Calculated properties

compound & space group & case & method & remark & log₁₀ K$_{pair}$ at 100 °C (dilute-limit equilibrium ratio of pair concentration to the product of isolated-solute concentrations, all per host atom) & log₁₀ K$_{pair}$ at 400 °C (dilute-limit equilibrium ratio of pair concentration to the product of isolated-solute concentrations, all per host atom) \\
\hline
cubic Mo & Im-3m & Ti-S complex formed by replacing two Mo atoms with one Ti and one S, supercell with 108 lattice sites & RPBE on rescaled r²SCAN geometries & not checked against measurements; only an order of magnitude, with no vibrational entropy & 1.1 & 0.6 \\